DFT results

| compound | symmetry | system | functional | calculated band gap Eg [eV] |
|---|---|---|---|---|
| tetragonal Mg2ZnO3 | P4/nmm, tetragonal | - | M06-SX | 4.59 |
| monoclinic TiAg2Al3 | Pm, monoclinic | lattice fixed to that of TiCu2Al3 | HSE06 | 0.00 |
| BaPt2In2 | I4/mmm | - | optPBE-vdW | 0.00 |
| rhombohedral LiScPb2O6 | R3, rhombohedral | uniaxially strained by -0.8% along [11-20] | DD-RSH-CAM+SOC | 2.87 |